crystal, case, theory, remark, result
single gas-phase pair of neutral Co atoms, "lowest state identified, spin-unrestricted SCF", scalar-relativistic MP2, unlike r2SCAN's, net number of unpaired spins at a separation of 0.5 Å 4; net number of unpaired spins at a separation of 1.1 Å 0.00; net number of unpaired spins at a separation of 1.5 Å 6; net number of unpaired spins at a separation of 1.8 Å 4; net number of unpaired spins at a separation of 2 Å 0.00
isolated neutral Pt–Au atom pair, "lowest state identified, spin-unrestricted SCF", scalar-relativistic r2SCAN, -, net number of unpaired spins at a separation of 2 Å 1; net number of unpaired spins at a separation of 2.2 Å 1; net number of unpaired spins at a separation of 2.4 Å 1
isolated neutral He–I atom pair, "lowest state identified, spin-unrestricted SCF", scalar-relativistic r2SCAN, -, net number of unpaired spins at a separation of 1.4 Å 1; net number of unpaired spins at a separation of 1.5 Å 1; net number of unpaired spins at a separation of 1.6 Å 1; net number of unpaired spins at a separation of 1.8 Å 1; net number of unpaired spins at a separation of 2 Å 1; net number of unpaired spins at a separation of 2.2 Å 1
an isolated pair of neutral Ni and Tc atoms, "lowest electronic state found, spin-unrestricted", scalar-relativistic ωB97M-V, unlike r2SCAN's, net number of unpaired spins at a separation of 0.6 Å 1; net number of unpaired spins at a separation of 1 Å 1; net number of unpaired spins at a separation of 1.3 Å 1
isolated neutral Se–W atom pair, "lowest state identified, spin-unrestricted SCF", scalar-relativistic r2SCAN, -, net number of unpaired spins at a separation of 0.8 Å 0.00; net number of unpaired spins at a separation of 0.9 Å 0.00; net number of unpaired spins at a separation of 1 Å 0.00; net number of unpaired spins at a separation of 1.1 Å 0.00; net number of unpaired spins at a separation of 1.2 Å 2; net number of unpaired spins at a separation of 2.2 Å 4
isolated neutral Be–Al atom pair, "lowest state identified, spin-unrestricted SCF", scalar-relativistic r2SCAN, -, net number of unpaired spins at a separation of 0.25 Å 1; net number of unpaired spins at a separation of 0.3 Å 3; net number of unpaired spins at a separation of 0.35 Å 3; net number of unpaired spins at a separation of 0.4 Å 3; net number of unpaired spins at a separation of 0.45 Å 3; net number of unpaired spins at a separation of 0.5 Å 3
an isolated pair of neutral Rb and Au atoms, "lowest electronic state found, spin-unrestricted", scalar-relativistic PBE0, unlike r2SCAN's, net number of unpaired spins at a separation of 0.45 Å 2
an isolated pair of neutral Ca and Fe atoms, "lowest electronic state found, spin-unrestricted", scalar-relativistic r2SCAN, -, net number of unpaired spins at a separation of 0.2 Å 2; net number of unpaired spins at a separation of 0.25 Å 2; net number of unpaired spins at a separation of 0.3 Å 2; net number of unpaired spins at a separation of 0.35 Å 2; net number of unpaired spins at a separation of 0.4 Å 2; net number of unpaired spins at a separation of 0.45 Å 2